Calculated properties

Se4 Sn1 Zr1 (P-3m1, #164), +1.2% biaxial strain parallel to (0001) by PBE+D3(BJ) => (0001) out-of-plane strain -0.844 %
orthorhombic NiGe (Pnma, #62) by DFT (PBE) => largest Ge–ligand distance in the first coordination shell 2.522 Å
Co1 Ni9 Pt2 (Cmmm, #65) by DFT-LDA => net spin moment 0.68 μB per atom
Li4In2GaBi (R-3m) by MACE-MPA-0 (machine-learned potential) => elastic stiffness c44 9.54 GPa
ordered TiSe0.5S0.5 (Pmm2, #25), +3.6% biaxial strain parallel to (010) by DFT (PBE) (remark: doubtful) => near-Fermi-level density of states (DOS, window half-width ≈ 0.2 eV) 0.228 states/eV per atom
O5 Ta2 (Cmmm, #65) by revPBE (remark: doubtful: it includes the strain energy of another functional's geometry) => energy relative to the Pmmn phase 0.71 meV/atom
Ag1 Co1 O2 (R-3m, #166), cell parameters taken from NaCoO2 by revPBE (remark: doubtful: the gap is so narrow that the bands may be crossed or inverted) => calculated E_g (direct) 0.254 eV
ordered Ga0.875Al0.125Sb (Pmm2, #25) by DFT (PBEsol) => formation enthalpy -0.11 eV atom⁻¹
ordered Ge0.75Si0.25 (P3m1, #156) by HSE06 hybrid DFT => calculated energy band gap 0.56 eV
GeSiN2O (Cc) by DFT (PBEsol) => calculated energy band gap 3.83 eV
Na1 Nb1 S2 (P63/mmc, #194) by HSE06@PBE => calculated energy band gap 0.99 eV
F1 K1 (Fm-3m, #225), at a pressure of 5 GPa by GW (G0W0@PBE) => calculated energy band gap 10.46 eV; vs experiment: F1 K1 (rocksalt, Fm-3m) at ambient pressure: band gap = 10.7 eV